formula	case	functional	remark	log10 of the thermal desorption rate constant k<sub>des</sub> in s⁻¹ at 200 °C	log10 of the thermal desorption rate constant k<sub>des</sub> in s⁻¹ at 300 °C	log10 of the thermal desorption rate constant k<sub>des</sub> in s⁻¹ at 400 °C
TaI<sub>4</sub> adsorbed on the (10-12) facet of TaSi<sub>2</sub> with Si as the terminating layer	-	detailed balance with unit sticking on rev-vdW-DF2	this method missed its lab check on binding energies	-21.6	-14.7	-9.9
CH3NH2 adsorbed on Mo(111)	-	detailed balance with unit sticking on r2SCAN+rVV10//rev-vdW-DF2	the same calculation in rev-vdW-DF2 missed its lab check on binding energies	2.1	4.5	6.1
Al(Me-amd)Cl2 adsorbed on Al-terminated RuAl(100)	Me-amd: N,N'-dimethylacetamidinate	detailed balance with unit sticking on rev-vdW-DF2	this method missed its lab check on binding energies	-4.1	0.1	3.1
CH<sub>3</sub>CN on the (0001) surface of cobalt	-	detailed balance with unit sticking on rev-vdW-DF2	this method missed its lab check on binding energies	-1.6	1.6	3.8